First-principles data

When BaSrTi<sub>2</sub>O<sub>6</sub> [P4/mmm, #123] is calculated with HSE06, the high-frequency dielectric constant is 5.26, the index of refraction is 2.29, the optical anisotropy Δn is 0.000, the sub-bandgap reflectance is 0.154 and the α<sub>el</sub> is 17.3 Å³ per formula unit. When Ba0.5Sr0.5TiO3 (alloy, Pm-3m) is measured, the electronic permittivity is 5.43 (298 K, square of refractive index, film deposited at 25% OMR, refractive index squared) and the refractive index is 1.97 (film, at 800 nm).